crystal; space group; theory; result
SrAg2SnSi; I4mm, tetragonal; DFT (r2SCAN); "V_zz at the Sn nucleus 1.27 ×10²¹ V/m²; tin electric field gradient (EFG) asymmetry parameter 0.00; V_zz at the Si nucleus 1.94 ×10²¹ V/m²; silicon electric field gradient (EFG) asymmetry parameter 0.00"
RbFeSeS; C2/m; r2SCAN+rVV10 shifted to the HSE06 gap; "static index of refraction (electronic only) 2.38; ε_∞ 5.65; refractive index at a wavelength of 589 nm 2.81; long-wavelength birefringence 0.354; optical anisotropy Δn (589 nm) 0.618; direct absorption onset at α = 1 μm⁻¹ 2.28 eV"
CuSb6O8(SO4)2; P-1, triclinic; r2SCAN+rVV10 shifted to the HSE06 gap; "index of refraction at 42° to the b-axis for a wavelength of 589 nm 1.97; index of refraction at 589 nm for light polarized 42° from the c-axis 2.04; refractive index at 589 nm for light polarized at 43° to a 2.11"
Pt4B; P4/nmm, tetragonal; DFT (r2SCAN); enthalpy of formation -0.13 eV/atom